Computed values

When NH2O⁻ attack in aqueous solution that breaks the Si–Si bond of SiF-Si at a (111)-type corner of a ten-atom silicon cage passivated with hydrogen (3 further explicit waters, etchant at 1 mol/L, associative path) is calculated with ωB97M-V/C-PCM//B3LYP-D4 (remark: this method missed its lab check), the Gibbs energy barrier at 25 °C (largest rise from the reactants or any minimum reached first) is 42.2 kJ/mol and the log10 of the Eyring rate per bond in s⁻¹ (25 °C, 1 mol/L of etchant) is 5.4.
We ran r2SCAN-D4/SMD//B3LYP-D4 on the NH3-assisted Si-N hydrolysis step in aqueous etching of SiCN (modeled by the Si(CH3)3-NHSiH3 cluster) (3 further explicit waters, etchant at 1 mol/L, associative path) (remark: this method missed its lab check; ωB97M-V's Si-N barriers are far below those from measured etch rates) and found that its Gibbs energy barrier at 25 °C (largest rise from the reactants or any minimum reached first) is 107.8 kJ/mol and its log10 of the Eyring rate per bond in s⁻¹ (25 °C, 1 mol/L of etchant) is -6.1.
We ran LC-ωPBE-D3(BJ)/SMD//B3LYP-D4 on the aqueous cleavage of the Si-N bond of SiF3-N(CH3)SiH3 (a cluster model of SiCN) by water (3 further explicit waters, in pure water, an alternative to the lowest path found, associative path) (remark: this method missed its lab check; rough, as a constrained structure stands in for a saddle; the vibrations don't confirm a saddle; a structure keeps a stray imaginary mode; ωB97M-V's Si-N barriers are far below those from measured etch rates) and found that its Gibbs energy barrier at 25 °C (largest rise from the reactants or any minimum reached first) is 41.1 kJ/mol.
We ran ωB97M-V/SMD//B3LYP-D4 on aqueous-phase Si–N bond cleavage by H2O in the silicon nitride model cluster SiF3-NHSiH3 (no further explicit waters, etchant at 1 mol/L, associative path) (remark: this method missed its lab check; ωB97M-V's Si-N barriers are far below those from measured etch rates) and found that its Gibbs energy barrier at 25 °C (largest rise from the reactants or any minimum reached first) is 105.2 kJ/mol and its log10 of the Eyring rate per bond in s⁻¹ (25 °C, in pure water) is -5.6.
We ran PBE0-D3(BJ)/SMD//B3LYP-D4 on HF-mediated Al–O bond scission in the Al2O3 model cluster AlCl2(H2O)-OAl(OH)2(H2O) in water (3 further explicit waters, etchant at 1 mol/L, a path on which the metal first binds the new group) (remark: this method missed its lab check; the metal has fewer neighbors than in many solids, so may react far more easily than its film; the metal may hold too few waters; ωB97M-V's barriers on metals are below measured ones; forms with a further bridge, which can be much lower, were left out) and found that its Gibbs energy barrier at 25 °C (largest rise from the reactants or any minimum reached first) is 47.8 kJ/mol and its log10 of the Eyring rate per bond in s⁻¹ (25 °C, 1 mol/L of etchant) is 4.4.
We ran r2SCAN-D4/SMD//B3LYP-D4 on the oxidation of the Ge–Si bond in Ge(SiH3)2(OH)-SiH3 (a cluster model of SiGe) by aqueous H2O2 in the presence of HCl (3 further explicit waters, etchant at 1 mol/L, its parts already together, multistep oxidation) (remark: this method missed its lab check; ωB97M-V's barriers for Ge and SiGe are far above those from measured etch rates) and found that its Gibbs energy barrier at 25 °C (largest rise from the reactants or any minimum reached first) is 68.8 kJ/mol and its log10 of the Eyring rate per bond in s⁻¹ (25 °C, 1 mol/L of preassociated etchant) is 0.7.
We ran ωB97M-V/C-PCM//B3LYP-D4 on the aqueous cleavage of the Si-As bond of SiF3-AsH2 (a cluster model of arsenic-doped silicon) by OH⁻ (3 further explicit waters, etchant at 1 mol/L, associative path) (remark: this method missed its lab check) and found that its Gibbs energy barrier at 25 °C (largest rise from the reactants or any minimum reached first) is 47.7 kJ/mol and its log10 of the Eyring rate per bond in s⁻¹ (25 °C, 1 mol/L of etchant) is 4.4.
When HF-induced Si–H bond breaking in the silicon model cluster SiH(SiH3)2–H in water (no further explicit waters, etchant at 1 mol/L, direct path with no adduct) is calculated with ωB97M-V/C-PCM//B3LYP-D4 (remark: this method missed its lab check), the Gibbs energy barrier at 25 °C (largest rise from the reactants or any minimum reached first) is 172.4 kJ/mol and the log10 of the Eyring rate per bond in s⁻¹ (25 °C, 1 mol/L of etchant) is -17.4.
We ran r2SCAN-D4/SMD//B3LYP-D4 on the aqueous-phase H3PO4 attack that cleaves the Ti–O bond of the Ti-silicate model cluster Ti(OH)3-OSi(OH)3 (3 further explicit waters, etchant at 1 mol/L, a path on which the metal first binds the new group) (remark: this method missed its lab check; the metal has fewer neighbors than in many solids, so may react far more easily than its film; the metal may hold too few waters; ωB97M-V's barriers on metals are below measured ones; forms with a further bridge, which can be much lower, were left out) and found that its Gibbs energy barrier at 25 °C (largest rise from the reactants or any minimum reached first) is 44.2 kJ/mol and its log10 of the Eyring rate per bond in s⁻¹ (25 °C, 1 mol/L of etchant) is 5.1.
We ran ωB97M-V/SMD//B3LYP-D4 on the aqueous oxidation of the Si-Si bond of SiH(SiH3)F-SiH3 (a cluster model of silicon) by H2O2 with HCl (3 further explicit waters, etchant at 1 mol/L, its parts already together, an alternative to the lowest path found, one-step oxidation) (remark: this method missed its lab check) and found that its Gibbs energy barrier at 25 °C (largest rise from the reactants or any minimum reached first) is 99.0 kJ/mol.
When Si–H bond cleavage in Si(OH)3-H by NH2O⁻ in aqueous solution (3 further explicit waters, etchant at 1 mol/L, associative path) is calculated with LC-ωPBE-D3(BJ)/SMD//B3LYP-D4 (remark: this method missed its lab check), the Gibbs energy barrier at 25 °C (largest rise from the reactants or any minimum reached first) is 70.4 kJ/mol and the log10 of the Eyring rate per bond in s⁻¹ (25 °C, 1 mol/L of etchant) is 0.5.
We ran ωB97M-V/SMD//B3LYP-D4 on Ge–O bond cleavage in Ge(OH)3-OGe(OH)3 (a cluster model of GeO2) by F⁻ in aqueous solution (no further explicit waters, etchant at 1 mol/L, associative path) (remark: this method missed its lab check; the vibrations don't confirm a saddle; with so few waters the barrier may be far off) and found that its Gibbs energy barrier at 25 °C (largest rise from the reactants or any minimum reached first) is 62.7 kJ/mol and its log10 of the Eyring rate per bond in s⁻¹ (25 °C, 1 mol/L of etchant) is 1.8.